Computed values

- K2NiF4-type Ba2ZrO4, Ge_O (next to 1 Zr), substituted fraction x = 1/20: r2SCAN net spin moment of the cell 2 μB
- tetragonal BaIrPdIn2 in P4/nmm, no. 129, (100) slab, film 4.7 angstroms in thickness: r2SCAN+SOC work function 2.8 eV
- monoclinic Ba6SeS4 in C2/m, no. 12: r2SCAN mean distance from S to its 6 nearest neighbours 3.219 Å, mean distance from Se to its 6 nearest neighbours 3.282 Å
- rhombohedral Ba4Pd2Au in R-3m, no. 166: r2SCAN density 6.732 g/cm³, mean distance to the nearest neighbour 3.355 Å, lattice constant a 5.488 Å, lattice constant c 27.21 Å, mean distance from Ba to its 5 nearest neighbours 3.366 Å
- trigonal TiTaN in P3m1, no. 156, C_N, substituted fraction x = 1/9: r2SCAN density of states within about 0.4 eV of the Fermi level 0.281 states/eV per atom
- monoclinic Ba2ZnNAs in P21/m, no. 11, (010) slab, film 4.1 angstroms in thickness: HSE06 electron affinity 1.2 eV
- α-Zn3V2O8, Ti_Zn (site 2 of 2), substituted fraction x = 1/6: r2SCAN lattice constant a 6.090 Å, lattice constant b 11.60 Å, lattice constant c 8.191 Å, mean distance from the doped site to its 6 nearest neighbours 1.999 Å, change in volume per atom 0.441 %
- MnP-type VS, (010) slab, film 9.5 angstroms in thickness: PBEsol surface energy 1.3 J/m2
- Ta2WMn in Fm-3m, (110) surface, 11.1 Å film: HISS (remark: doubtful: it includes the strain energy of another functional's geometry) surface energy 1.9 J/m2
- cubic Mg2NiAg in Fm-3m, no. 225, (110) slab, film 6.7 angstroms in thickness: HSE06 calculated band gap 0.0 eV
- KCaAs in P4/nmm, (100) surface, 12.7 Å film: r2SCAN+D3(BJ) ionization energy 3.6 eV
- orthorhombic Sc3As2 in Pnma, no. 62: MACE-MPA-0 (machine-learned potential) energy of formation -1.2 eV/atom
- orthorhombic MnCoAl12 in Amm2, no. 38, neutral V_Al (next to 9 Al and 2 Mn), 28 atoms per supercell: BLYP density of states within about 0.4 eV of the Fermi level 0.367 states/eV per atom
- Ga2AlP3 in Cc, (010) surface, 11.6 Å film: PBEsol ionization energy 5.4 eV
- monoclinic Au in C2/m, no. 12: PBEsol density of states within about 0.4 eV of the Fermi level 0.292 states/eV per atom
- tetragonal Sr2CaAu4Ga3 in P-4m2, no. 115, neutral V_Sr, 30 atoms per supercell: PBEsol density of states within about 0.4 eV of the Fermi level 0.482 states/eV per atom